DFT results

tetragonal HfAs2 (P4/nmm) by r2SCAN -> density 9.66 g/cm³, energy above competing phases 22 meV/atom, cohesive energy 4.88 eV/atom, states at Fermi level 0.34 per eV per atom
TaRu3 (P-6m2) by r2SCAN -> density 13.68 g/cm³, energy above competing phases 310 meV/atom, states at Fermi level 0.99 per eV per atom
monoclinic TlTaO4 (P2/c) by r2SCAN -> density 9.69 g/cm³, energy above competing phases -27 meV/atom, cohesive energy 5.72 eV/atom
tetragonal BaLa2ZnSe5 (I4/mcm) by r2SCAN+rVV10 -> density 5.99 g/cm³, energy above competing phases 1 meV/atom, cohesive energy 4.91 eV/atom
cubic ReC (Pm-3m) by r2SCAN -> density 14.23 g/cm³, cohesive energy 6.99 eV/atom, states at Fermi level 0.427 per eV per atom
triclinic Ta2Mo16H3Te24 (P-1) by r2SCAN -> density 7.39 g/cm³, energy above competing phases 22 meV/atom, cohesive energy 4.02 eV/atom, states at Fermi level 0.49 per eV per atom
orthorhombic FeAl7Ta16O48 (Cmmm) by r2SCAN -> density 8.35 g/cm³, energy above competing phases 53 meV/atom, cohesive energy 7.10 eV/atom, states at Fermi level 0.00 per eV per atom
tetragonal W8TcSi (P4/nmm) by r2SCAN -> density 17.24 g/cm³, energy above competing phases 23 meV/atom, cohesive energy 7.55 eV/atom, states at Fermi level 0.43 per eV per atom
rhombohedral BiZn6IO12 (R-3) by r2SCAN+rVV10 -> density 6.70 g/cm³, energy above competing phases 44 meV/atom, cohesive energy 3.63 eV/atom
orthorhombic Nd2Ni2In (Immm) by r2SCAN -> density 8.08 g/cm³, energy above competing phases 41 meV/atom, states at Fermi level 0.72 per eV per atom
trigonal GaTi36O18 (P-3m1) by r2SCAN -> density 5.17 g/cm³, energy above competing phases 22 meV/atom, cohesive energy 5.99 eV/atom, states at Fermi level 0.32 per eV per atom
tetragonal La47HfAl16 (I4/mmm) by r2SCAN -> density 6.03 g/cm³, energy above competing phases 50 meV/atom, cohesive energy 4.10 eV/atom, states at Fermi level 1.16 per eV per atom
tetragonal La2SiON2Cl2 (I-4) by r2SCAN -> density 4.67 g/cm³, energy above competing phases 44 meV/atom, cohesive energy 5.91 eV/atom
tetragonal MgRhAl (I4mm) by PBEsol -> density 5.55 g/cm³, energy above competing phases 136 meV/atom, states at Fermi level 0.70 per eV per atom
tetragonal Cs2Rb6K6Si4Te3F24 (I-4m2) by r2SCAN -> density 3.24 g/cm³, energy above competing phases 5 meV/atom, cohesive energy 4.26 eV/atom
tetragonal Mg5Zn3O8 (P4/mmm) by r2SCAN -> density 4.89 g/cm³, cohesive energy 4.67 eV/atom